First-principles data

formula & symmetry & method & states at the Fermi level [per eV per atom] \\
\hline
hexagonal Mg₂IrGa₃ & P6₃/mmc, no. 194 & r²SCAN & 0.34 \\